Calculated properties

When atomic H adsorbed on Si-terminated IrSi(011) (axes b < a < c) precovered with 10.2 P per nm² (1.57 nm² cell) is calculated with rev-vdW-DF2 (remark: the surface itself rearranges), the net QTAIM charge on the adsorbate is -0.41 e, the work function shift upon adsorption is -0.01 eV and the highest harmonic vibrational frequency of the adsorbate is 2198 1/cm.

When CH3 on Al/Rh-terminated RhAl(110) with 4.0 preadsorbed Cl atoms/nm² (1.01 nm² cell) is calculated with r2SCAN+rVV10//rev-vdW-DF2 (remark: the same calculation in rev-vdW-DF2 missed its lab check on clean surfaces), the chemisorption or physisorption energy (negative if bound) is -1.48 eV and the change in adsorbate binding energy from the clean surface (positive = weakened, negative = strengthened) is 0.43 eV.

When a Zn atom (bonded to 4 O; 2.44 Å from the defect) at interstitial H (charge -1; as H on metal; nearest metals Zn at 1.7 Å, Zn at 1.8 Å, Zn at 2.4 Å, Zn at 3.0 Å and Zn at 3.3 Å) in amorphous In-Zn oxide (In:Zn = 1:3) is calculated with HSE06 on r2SCAN geometries (remark: such values missed their lab check; a learned potential made the glass; it may ionize in a larger cell; usually not the lowest form at this charge), the C_Q (e²qQ/h) of ⁶⁷Zn is 16.5 MHz.

We ran ωB97M-V/SMD//B3LYP-D4 on the aqueous oxidation of the Ga-As bond of Ga(OH)2(H2O)-AsH2 (a cluster model of GaAs) by H2O2 (6 further explicit waters, etchant at 1 mol/L, multistep oxidation) (remark: this method missed its lab check; includes the metal's uptake of water; the metal may hold too few waters) and found that its Gibbs free energy of association of the separated reactants into the reactant complex at 25 °C is -8.7 kJ/mol, its Gibbs energy of the first transition state relative to the separated reactants (Ga-O forms, Ga-O breaks and 2 H transfers, 25 °C) is 40.8 kJ/mol, its free energy at 25 °C of the intermediate with the bond unbroken and a new non-aqua ligand on the metal centre, relative to the isolated reactants is -4.5 kJ/mol and its free energy of the product complex with respect to the isolated reactants at 25 °C is -317.8 kJ/mol.

We ran DD-PBE0 on HSE06 geometries on Al on Hf's site next to Ti on Hf's site in HfZrO4 (Pc) (polar orthorhombic phase, Hf and Zr in alternate (001) planes, charge -2, spin 1/2, about C1 symmetry, nucleus: Zr with 7 O at 2.05 to 2.24 Å, 3.39 Å from the atom with the most spin) (remark: hardly checked against measurements for such a metal; the isotropic part is numerically unsure by about 3 MHz; the isotropic part lacks core polarization) and found that its ⁹¹Zr isotropic hyperfine coupling constant is -8.91 MHz.

We ran PBEsol ΔSCF on r2SCAN+rVV10 geometries on a surface Ru atom (bonded to 6 Al and 4 Ru, and to Ru of the adsorbate; 0.1 Å above the adsorbate-free surface's top heavy atom) beside intact adsorbed RuCp2 on bare (110) face of RuAl (coverage 1.00 per nm²) (remark: its lab check passed, but had no case like this; partly dissociated, with a bond stretched by over 18%; at best metastable, as a reacted form is lower) and found that its EB(Ru 3d5/2) − EB(substrate Ru 3d5/2) is -0.11 eV.

When adsorbed BH2OC(CF3)(CHC(CF3)(O)) on Ir(100) is calculated with rev-vdW-DF2 (remark: a lower, chelated state may have been missed; some starts fell apart, so it may be short-lived), the ΔZPVE on adsorption is -0.22 eV, the net QTAIM charge on the adsorbate is -0.95 e, the work function shift on adsorption at 1 adsorbate per 1.86 nm² is 0.13 eV and the highest harmonic vibrational frequency of the adsorbate is 2962 1/cm.

We ran HSE06 on r2SCAN geometries on a Zn atom (neighbours O at 1.94, 2.07 and 2.08 Å; nearest metal In at 2.82 Å; 1.66 Å from the defect) with the most spin in its sphere at an O vacancy with one H 3.0 Å away (charge 0; as H on metal; the missing O was bonded to 1 In, 1 Ga and 1 Zn; the metals nearest to the vacant site are Zn at 1.7 Å, In at 2.1 Å, Ga at 2.5 Å, Zn at 3.2 Å and Zn at 3.5 Å) in amorphous InGaZnO4 (cooled at 270 K/ps) (remark: not checked against measurements; a learned potential made the glass; the isotropic part lacks core polarization; this form is never the stable one in HSE06) and found that its isotropic HFCC of ⁶⁷Zn is 407 MHz, its ⁶⁷Zn hyperfine principal value (smallest in magnitude) is 396 MHz, its principal ⁶⁷Zn hyperfine coupling constant of intermediate magnitude is 397 MHz and its principal ⁶⁷Zn hyperfine coupling constant of largest magnitude is 428 MHz.